* L21 Fe2MnGa (space group Fm-3m): HSE12s (remark: not the ground state; doubtful) mean atomic volume 14.9 Å³ per atom
* ordered Ga0.5Al0.5N (space group P4/nmm, No. 129): PBEsol+D3 mean atomic volume 8.9 Å³ per atom